Calculations on the reaction CCHCHCHCHC* + O* → CCHCHCCHC* + OH* on Ru(0001) with optB88-vdW//rev-vdW-DF2 (remark: the same calculation in rev-vdW-DF2 missed its lab check) yield an activation energy relative to the separately adsorbed reactants of 1.55 eV.
With r2SCAN meta-GGA, we obtain for an O atom (bonded to 1 In, 1 Ga and 1 Zn; 2.90 Å from the defect) at an O vacancy (charge 0; the missing O was bonded to 1 Ga and 3 Zn; nearest metals Zn at 1.5 Å, Ga at 1.5 Å, Zn at 2.0 Å, Zn at 2.3 Å and Zn at 3.4 Å) in In-Ga-Zn oxide (amorphous, 1:3:6 metal atomic ratio) (remark: not checked against measurements; a learned potential made the glass; with the core hole its sign may differ) an O 1s BE shift (initial state only) vs. mean O BE of the defect-free film of 0.12 eV and an initial-state oxygen 1s core-electron binding energy minus that of the same atom without the defect of -0.10 eV.
With transition-state theory on ωB97M-V//r2SCAN+rVV10, we obtain for the reaction C2H3O2* + H2O → AcOH + OH* at a full inhibitor layer of acetic acid (bound by AcOH + OH* → C2H3O2* + H2O; 3.9 per nm²) on amorphous Ta2O5 surface bearing 4.7 OH groups per nm² (1.27 nm² slab cell, gas phase at 10 Pa) (remark: r2SCAN+rVV10 missed its lab check on layers' densities and losses; includes a rearrangement of the surface; one patch of a glass that a learned potential made; the loss may only thin the layer; the reference surface relaxed to a lower form; the slab has a lower form) a log10 of the net rate per site in s⁻¹ at 150 °C, ignoring competing reactions of -2.3, a log10 of the net rate per site in s⁻¹ at 250 °C, ignoring competing reactions of -0.9, a log10 of the net rate per site in s⁻¹ at 350 °C, ignoring competing reactions of 0.0 and a log10 of the net rate per site in s⁻¹ at 450 °C, ignoring competing reactions of 0.7.
With ωB97M-V//r2SCAN+rVV10, we obtain for AlMe2Cl adsorbed on hydroxylated rutile SnO2(110), with 4.7 terminal OH and 4.7 bridging OH per nm² (coverage 0.78 per nm², intact) (remark: not checked against measurements; depends on the slab's thickness; counts from the monomer, though the vapour can be largely dimers; at best metastable, as a reacted form is lower in r2SCAN+rVV10; a bond of the surface opens) a ΔE_ads (negative means binding) of -1.87 eV.
With r2SCAN on HSE06 geometries, we obtain for the manganese–boron complex (Mn_i–B_Si) in c-Si (charge +1, spin 5/2, about C3v symmetry, nucleus: Si with 4 Si at 2.35 to 2.47 Å and 1 Mn at 2.48 Å, 2.48 Å from the atom with the most spin, mean of 3 alike) a local spin population from Voronoi analysis of 0.089 electrons.
Calculations on V_Ru on the Al/Ru-terminated (110) surface of Os2Al3-type Ru2Al3 (bulk-terminated surface) with r2SCAN meta-GGA (remark: not checked against measurements; a lower path may exist; uses lower magnetic states in which it wasn't relaxed; this ideal face wouldn't be stable in equilibrium) yield a Vineyard attempt frequency across [-110] of 58 THz and an unstable-mode frequency at the saddle point, across [-110] (magnitude) of 2.6 THz.
With r2SCAN meta-GGA, we obtain for a Zn atom (bonded to 4 O at 1.89 to 2.17 Å) in underdense amorphous InGaZnO4 of density 5.24 g/cm³ (quenched, defect-free, sample ID 3) (remark: such values missed their lab check; a learned potential made the glass) a QCC C_Q for Zn-67 of 29.7 MHz and an electric field gradient asymmetry parameter of 0.08.
With DFT (PBEsol), we obtain for HfO2 in the polar orthorhombic Pca2_1 phase ((011)-oriented film under +1% epitaxial (biaxial) strain, coherent switching in which polar and spacer layers interchange) (remark: not checked against measurements) a ferroelectric switching barrier of 84.2 meV per formula unit and a c-axis spontaneous polarization, half the polarization change on switching of 52.0 μC/cm2.